Within optB88-vdW//r2SCAN+rVV10, the reaction MoO2Br2 → MoOBr2* + O* on bare Mo(110) surface (slab cell with a surface area of 1.12 nm²) (remark: not checked against measurements) is found to have a ΔE, separated reactants → adsorbed products of -5.39 eV.
the reaction C<sub>2</sub>H<sub>5</sub>* + O* → C<sub>2</sub>H<sub>4</sub>* + OH* on the Ru(10-15) surface was studied in RPBE//rev-vdW-DF2 (remark: not checked against measurements), where its reaction energy at infinite separation of the adsorbed species equals -0.15 eV.